DFT results

| Crystal | Space group | Case | Functional | Remark | Result |
|---|---|---|---|---|---|
| K2TaNbO6 | R3m | biaxially strained by -4.5% in the (11-20) plane | DFT-LDA | - | elastic strain energy 72.19 meV/atom; mean in-plane normal stress in the tension-positive convention -21.36 GPa |
| In2SSe2 | P-3m1 | biaxially strained by +1% in the (0001) plane | PBE+D3(BJ) | - | elastic strain energy 1.755 meV/atom; mean in-plane normal stress in the tension-positive convention 1.117 GPa |
| indium nitride | - | biaxially strained by -0.75% in the (11-20) plane | MACE-MPA-0 (machine-learned potential) | - | elastic strain energy 1.076 meV/atom; mean in-plane normal stress in the tension-positive convention -1.420 GPa |
| MnTe | Cmc21 | +1.5% uniaxial strain along [010], other dimensions held | PET-OMat-S (machine-learned potential) | doubtful | elastic strain energy 1.197 meV/atom; uniaxial stress (tension positive) 0.743 GPa |
| Nb3WNi4Si4 | Pm | -2.4% biaxial strain in the (001) plane | PET-MAD-S 1.6 (machine-learned potential) | - | elastic strain energy 17.72 meV/atom; mean in-plane normal stress in the tension-positive convention -9.288 GPa |
| WZ aluminum arsenide | - | under biaxial strain of +3% in the (0001) plane, other dimensions fixed | GGA-PBE | - | elastic strain energy 20.78 meV/atom; mean in-plane normal stress in the tension-positive convention 4.422 GPa |
| Pt3S2Se4 | C2/m | biaxially strained by -2.4% in the (001) plane | optB88-vdW | doubtful: it relaxed to a cell whose proportions differ from the given one's by over 8% | elastic strain energy 12.71 meV/atom; mean in-plane normal stress in the tension-positive convention -3.984 GPa |
| Zr3Ge3N8 | C2 | -0.5% biaxial strain in the (100) plane | SevenNet-l3i5 (machine-learned potential) | - | elastic strain energy 0.349 meV/atom; mean in-plane normal stress in the tension-positive convention -0.848 GPa |
| SrTiNi2Bi2 | R3m | +1.6% biaxial strain in the (0001) plane | MACE-MPA-0 (machine-learned potential) | - | elastic strain energy 4.258 meV/atom; mean in-plane normal stress in the tension-positive convention 1.802 GPa |
| ordered InP0.2As0.8 | I-4 | biaxially strained by +1% in the (001) plane | GGA-PBEsol | - | elastic strain energy 1.189 meV/atom; mean in-plane normal stress in the tension-positive convention 0.706 GPa |
| HfPtS2Se2 | P2/m | applied [001]–[010] shear of +3.38% | PBE+D3(BJ) | - | elastic strain energy 2.559 meV/atom; shear stress τ 1.147 GPa |
| RhCuAl4 | I422 | -2% uniaxial strain along [110] | MACE-MPA-0 (machine-learned potential) | - | elastic strain energy 3.287 meV/atom; uniaxial stress (tension positive) -3.411 GPa |